Simulation summary

According to r²SCAN, Pd3PtS8 in C2/m (remark: doubtful: the cell and its end members may not have kept one structure) has an energy of mixing from PtS2 and PdS2 in the Pnnm structure of 11.64 meV/atom.